{"compound": "Zr4NbTe4", "space_group": "I4/m, #87", "method": "r²SCAN", "magnetic moment [μB/atom]": 0.00}
{"compound": "CaLa2TiO6", "space_group": "P2_1/c, #14", "method": "derived from first-order quasi-harmonic phonons in HSE06 (with r2SCAN's k-mesh correction)", "mismatch between 17 × 10⁻⁶/K and the mean linear thermal expansion at 300 K by HSE06 [10⁻⁶/K]": 7.93}
{"compound": "K2MgZrMo4O16", "space_group": "C2/m, #12", "method": "r2SCAN+rVV10", "magnetic moment [μB/atom]": 0.00}
{"compound": "VMo3", "space_group": "Fm-3m, #225", "method": "r²SCAN", "formation energy [eV/atom]": -0.11}
{"compound": "trihafnium tetranitride", "space_group": "Cmcm, #63", "method": "r²SCAN", "magnetic moment [μB/atom]": 0.00}
{"compound": "Er3B5O12", "space_group": "Pmna", "system": "temperature: 300, grain: 20, mass of: Er, mass: 45.0", "method": "Boltzmann equation in r2SCAN, with Er's mass set to 45", "mean lattice thermal conductivity in grains of 20 nm at 300 K by the Boltzmann equation in r2SCAN, with one element's mass changed [W/(m K)]": 3.64}
{"compound": "cobalt sulfoantimonide", "space_group": "P2_13, #198", "method": "r²SCAN", "electronic permittivity by r2SCAN": 20.73}
{"compound": "AgHg2AlTe4(110) surface", "space_group": "I-42m, #121", "method": "r2SCAN+rVV10", "surface energy [J/m2]": 0.35}
{"compound": "Cu2MnTe3", "space_group": "P2_1/m, #11", "method": "r²SCAN", "bulk modulus [GPa]": 22}
{"compound": "AsS2", "space_group": "P2_1, #4", "method": "Boltzmann equation in r2SCAN+rVV10", "share of the lattice thermal conductivity that is tunnelling between modes at 300 K by the Boltzmann equation in r2SCAN [%]": 5.83, "ratio of the best direction's lattice thermal conductivity to the worst's at 300 K by the Boltzmann equation in r2SCAN": 1.96, "lattice thermal conductivity in its worst direction at 300 K by the Boltzmann equation in r2SCAN [W/(m K)]": 1.21, "mean width of the phonons, as a share of their frequency, at 300 K by the Boltzmann equation in r2SCAN [%]": 1.60, "mean lattice thermal conductivity at 300 K by the Boltzmann equation in r2SCAN [W/(m K)]": 1.69}
{"compound": "lithium metaantimonate(012) surface", "space_group": "Pnna, #52", "method": "r²SCAN", "surface energy [J/m2]": 1.29}
{"compound": "MoSb2O6", "space_group": "P-1", "method": "r2SCAN+rVV10", "bulk modulus [GPa]": 56}
{"compound": "HoRh2P2(111) surface", "space_group": "P4/nmm, #129", "method": "r²SCAN", "work function [eV]": 4.37}
{"compound": "Ga3Te(11-26) surface", "space_group": "R-3m, #166", "method": "GGA-PBEsol", "surface energy [J/m2]": 0.40}
{"compound": "Mg2GeS4", "space_group": "Pnma, #62", "method": "r2SCAN+rVV10, harmonic", "lowest phonon among the waves that double the cell (negative if imaginary) by r2SCAN [cm⁻¹]": 40, "highest phonon at Γ without the LO shift by r2SCAN [cm⁻¹]": 433, "lowest optical phonon at Γ (negative if imaginary) by r2SCAN [cm⁻¹]": 63, "mean phonon frequency by r2SCAN [cm⁻¹]": 239, "zero-point energy by r2SCAN [meV per atom]": 44.5, "ratio of the lowest phonon gap's upper edge to its lower (1 if there is no gap) by r2SCAN": 1.06}
{"compound": "BeZnSi2P4", "space_group": "I-42m, #121", "system": "temperature: 300, mass of: Zn, mass: 40.0", "method": "Boltzmann equation in the hybrid HSE06, with Zn's mass set to 40", "share of the lattice thermal conductivity that is tunnelling between modes at 300 K by the Boltzmann equation in HSE06, with one element's mass changed [%]": 0.19, "share of the heat-carrying phonons' scattering that is by four-phonon collisions at 300 K by the Boltzmann equation in HSE06, with one element's mass changed [%]": 5.2, "free path beyond which half of the heat is carried at 300 K by the Boltzmann equation in HSE06, with one element's mass changed [nm]": 509.7, "lattice thermal conductivity along a at 300 K by the Boltzmann equation in HSE06, with one element's mass changed [W/(m K)]": 66.45, "lattice thermal conductivity along b at 300 K by the Boltzmann equation in HSE06, with one element's mass changed [W/(m K)]": 66.45, "lattice thermal conductivity along c at 300 K by the Boltzmann equation in HSE06, with one element's mass changed [W/(m K)]": 56.98}